Calculated properties

| Compound | Symmetry | Case | Method | Substitutional energy [eV] |
|---|---|---|---|---|
| MoW2S4Se2 | P-6m2 | Bi replacing Mo (Bi_Mo), substituted fraction x = 1/4 | rVV10 | 5.70 |